With transition-state theory on PBE0-D3(BJ), we obtain for the gas-phase reaction AlEt2Cl + HF → AlEt2F + HCl (remark: not checked against measurements; the saddle lies below the separated products; the reactants first form a complex; the barrier from the reactants' complex may be much higher) a log10 k$_{eff}$ (s⁻¹) per molecule at 100 Pa co-reactant pressure and 200 °C of 6.8, a log10 k$_{eff}$ (s⁻¹) per molecule at 100 Pa co-reactant pressure and 300 °C of 6.0 and a log10 k$_{eff}$ (s⁻¹) per molecule at 100 Pa co-reactant pressure and 400 °C of 5.5.